DFT results

(10-14) GB in Ru with interstitial O at site 1 and with C and S substituting for Ru at the expanded and compressed sites, respectively by r2SCAN meta-GGA → segregation energy per defect -1.37 eV, grain boundary energy -0.539 J/m^2, excess free volume 1.31 Å, specific resistance AR 1.025 fΩ m²
S-decorated (11-24) grain boundary of Ru (interstitial site no. 2) by r2SCAN meta-GGA → segregation energy per defect -1.99 eV, grain boundary energy 0.953 J/m^2, excess free volume 0.715 Å, specific resistance AR 0.832 fΩ m²
Si hopping along Si⁴⁺-O-Si⁴⁺ in amorphous SiO2 with an oxygen vacancy (across 47: Si-O-Si 167°) by PET-MAD (a learned potential) → formation energy with respect to the atom in crystalline silicon 3.68 eV, E_final − E_initial for the jump -0.255 eV
silicon contacted by amorphous Ti0.50Si0.50 (wide sample 10) with As in place of Si at site 1 of plane 4 (4 neighboring Si atoms) by PET-MAD (a learned potential, unrelaxed) → E_seg (bulk → site) -0.0465 eV
phosphorus impurity occupying silicon site 1 in plane 5, surrounded by 4 Si, at an amorphous Ti0.50Si0.50 contact on silicon (sample 3) by a tunnelling model on HSE06 + spin-orbit coupling → log10 of the specific contact resistivity in Ω·cm² -9.57
O hopping along Si⁰-Si³⁺-O at a thick Si(001)/SiO2 interface, model F (entry 7: Si-Si 2.35 Å, Si-O-Si 131°) by PET-MAD (a learned potential) → E_final − E_initial for the jump 6.19 eV, migration barrier E_m 6.68 eV
B-decorated (10-11) grain boundary of Ru (interstitial site no. 1) by PET-MAD (a learned potential) → segregation energy per defect -1.12 eV, excess free volume 0.500 Å
O adsorbed on monolayer Ni on Co/Ru(0001) under -2.5% strain by BEEF-vdW (Quantum ESPRESSO) → adsorption energy of oxygen at a coverage of 1/4 ML -2.16 eV, adsorption energy of oxygen on increasing the coverage from 1/4 to 1/2 ML -1.51 eV, energy of adsorption of additional oxygen from 1/2 up to 1 monolayer coverage -0.192 eV, ν_⊥(O) at 1/4 ML 388 1/cm
As impurity occupying the Si site with 1 Ge and 3 Si neighbours on the film side of the interface between Si0.5Ge0.5 and amorphous Ti0.50(Si,Ge)0.50 (site 2, sample 7) by PET-MAD (a learned potential, unrelaxed) → E_seg (bulk → site) -0.342 eV
a Σ13(510) grain boundary in Cu with C in hole 1 and C for its roomy atom and S for its tight atom by PET-MAD (a learned potential) → segregation energy per defect -0.891 eV, excess free volume 1.25 Å
5-fold supercell of a Σ3(111) cobalt grain boundary containing a monovacancy at the most compressed site by PET-MAD (a learned potential) → segregation energy per defect -0.111 eV, grain boundary energy 1.19 J/m^2, excess free volume 0.313 Å
Si⁰→Si¹⁺→O hop of germanium at the (110)-oriented Si/SiO2 interface (structural model D, entry no. 50, Si–Si = 2.33 Å, Si–O–Si = 149°) by PET-MAD (a learned potential) → E_final − E_initial for the jump -0.128 eV, migration barrier E_m 1.02 eV
S-on-Ge substitutional defect in the amorphous Ti0.62(Si,Ge)0.38 overlayer on Si0.5Ge0.5 (contact sample 1, site 10, neighbouring atoms: 8 Ti and 1 Si) by a tunnelling model on r²SCAN (VASP, relaxed) → log10 of the specific contact resistivity in Ω·cm² -8.93
a (10-11) grain boundary in Ru with its roomy atom taken out by PET-MAD (a learned potential) → segregation energy per defect 0.332 eV, grain boundary energy 3.54 J/m^2, excess free volume 0.931 Å
Cu Σ19(116) GB with S_i at site 1, S_Cu at the loose site and V_Cu at the tight site by LDA (SIESTA, on a learned potential's structure, single-ζ, transmission mesh ang: 180) → specific resistance AR 0.5867 fΩ m²
Al for Si in plane 4 (site 1, with 4 Si as neighbours) at a contact of amorphous Mo0.33Si0.67 on Si, sample 3 by r²SCAN (VASP, relaxed) → E_seg (bulk → site) 0.107 eV, change in electron Schottky barrier height 0.395 eV, volume increase due to the dopant -0.0741 Å^3
reaction in which SnCl2 inserts into the bond between H3Si and SiH3 by CCSD(T) at the basis limit → energy of the insertion transition state relative to the free reactants 150.75 kJ/mol, ΔE_rxn -26.81 kJ/mol, attacker singlet/triplet gap 276.66 kJ/mol
a Σ11(113) grain boundary in Rh with Si in hole 1 by r2SCAN meta-GGA → segregation energy per defect -0.366 eV, grain boundary energy 0.0133 J/m^2, excess free volume 1.02 Å
As jump across site 5 (∠Si–O–Si = 134°) along Si³⁺–O–Si⁴⁺ in model A of the Si(001)–SiO2 interface by PET-MAD (a learned potential) → E_final − E_initial for the jump 0.347 eV, migration barrier E_m 0.839 eV
a (10-11) grain boundary in Ru with O in hole 2 and O in hole 3 and O for its roomy atom and O for its tight atom, in a 6-fold cell by PET-MAD (a learned potential) → segregation energy per defect -0.775 eV, grain boundary energy -0.236 J/m^2, excess free volume 0.487 Å
Σ = 19 (116) copper grain boundary with C inserted into cavity 1 and a second C substituted for the host atom at the expanded site by LDA (CP2K, on a learned potential's structure) → specific resistance AR 0.3857 fΩ m²
As for Si in plane 4 (site 1, with 4 Si as neighbours) at a contact of amorphous Co0.50Si0.50 on Si, sample 1 by r2SCAN meta-GGA → volume increase due to the dopant 1.41 Å^3, remaining energy difference once the dopant is removed 0.00060 eV, absolute residual volume change after dopant removal 0.19 Å^3
a Σ13(510) grain boundary in Ir, second form, with Cl in hole 1 and Cl for its roomy atom by LDA (SIESTA, on a learned potential's structure, basis: double-ζ polarised, transmission mesh ang: 130) → specific resistance AR 0.684 fΩ m²
H2(H3C)Si-OSi(OH)3 (g) by MP2 (PySCF) → Si–O BDE 6.146 eV, reaction energy ΔE with a single F atom -0.667 eV